First-principles data

Within PET-OMat-S (machine-learned potential), InGa₄PN₃Sb in No. 8 is found to have a bulk modulus of 75 GPa.

Within PET-OMat-S+D3(BJ) (machine-learned potential), ordered Ga₀.₂Al₀.₈As₀.₄Sb₀.₆ in No. 119 is found to have a lowest optical-branch frequency at the BZ center (negative for an imaginary mode) of 50.85 cm⁻¹.

a (10-10)-oriented CoPdSb₂ surface in No. 164 (17.1 Å slab) was studied in r²SCAN, where its electronic density of states near the Fermi level (within about 0.2 eV) equals 0.590 states/eV per atom.

The neutral point defect Ga_As in Ga₄NP₂As in No. 115 (supercell size: 32 atoms) was studied in HSE06, where its calculated HOMO-LUMO gap equals 0.000 eV and its highest spin moment of any atom equals 0.000 μB.

The point defect Hg_In (site 1 of 3) in ordered CuIn₀.₇₅Al₀.₂₅Se₂ in No. 1 (1 in every 6 substituted) was studied in r²SCAN, where its unit-cell edge length a equals 5.750 Å, its cell length b equals 7.034 Å, its c equals 10.77 Å, its mean distance between the dopant and its 4 nearest neighbours equals 2.663 Å and its per-atom volume change ΔV/V_0 equals -0.049 %.

a (110)-oriented ScRhCoIn surface in No. 216 (11.0 Å slab) was studied in HSE06 (remark: doubtful), where its electronic density of states near the Fermi level (within about 0.2 eV) equals 0.404 states/eV per atom.

NaGaTe₂ in No. 12 was studied in WC, where its calculated bandgap equals 0.0 eV.

Within GGA-PBEsol, the (110) surface of Fe4CoPt2Ni in P4mm (7.5 Å film) is found to have a magnetic moment per atom of 1.8 μ_B/atom.

Within GGA-PBEsol, the (110) surface of Fe3CoPt4 in P4/mmm (3.8 Å film) is found to have an electronic density of states near the Fermi level (within about 0.2 eV) of 1.052 states/eV per atom, a spin polarisation near the Fermi level of -57.46 % and a highest spin moment of any atom of 3.108 μB.

The (010) surface of PdNiSn in P21/m (9.4 Å film) was studied in SG4, where its vacuum work function equals 4.5 eV.

Within r²SCAN, a (110)-oriented CaLaS₂ surface in No. 123 (14.3 Å slab) is found to have a γ_surf of 0.6 J/m².

a (110)-oriented NbMo₈ surface in No. 139 (20.0 Å slab) was studied in HSE06, where its vacuum work function equals 4.6 eV.

The point defect Re_Ga in digallium pentatelluride (Ga₂Te₅) in No. 87 (1 in every 8 substituted) was studied in GGA-PBEsol, where its ΔE_sub equals 3.6 eV.

Ti2TaNbC4 in P4mm was studied in r2SCAN+SOC (remark: doubtful: it includes the strain energy of another functional's geometry), where its ΔH_f equals -0.9 eV/atom.

The neutral point defect Znᵢ in Ba₂CaCu₂ZnO₆ in No. 123 (supercell size: 48 atoms) was studied in r²SCAN, where its electronic density of states near the Fermi level (within about 0.4 eV) equals 0.118 states/eV per atom.

The neutral point defect Va_Sr in SrPd₂Bi in No. 166 (supercell size: 32 atoms) was studied in r²SCAN, where its electronic density of states near the Fermi level (within about 0.4 eV) equals 0.481 states/eV per atom.